Calculated properties

With r²SCAN+rVV10 with the gap of HSE06, with independent particles, we obtain for LuHfIrPtSb2 (No. 160) (gap: HSE06, wavelength: 273, period: 100, width: 30, height: 150) a film's refractive index n at 273 nm of 3.11 and a film's extinction coefficient k at 273 nm of 2.38.